Simulation summary

crystal; symmetry; system; method; remark; result
Pt2RuSi4W2; No. 156; -; PBEsol; -; average volume per atom 16 Å3/atom
Ga3Al2PSb4; R3m; -3.6% uniaxial strain along [11-20], other dimensions held; MACE-MPA-0 (machine-learned potential); -; "energy relative to the unstrained structure 11.27 meV per atom; uniaxial stress (+ tensile, − compressive) -3.640 GPa"
Cu2HfP2; No. 164; -0.5% isotropic strain within the (0001) plane; PBEsol; without LO-TO splitting; ω_max(Γ) 359 cm^-1
LaNi2Al2; P4/nmm; -; PBEsol; -; DOS near E_F (about ±0.2 eV) 0.751 states/eV per atom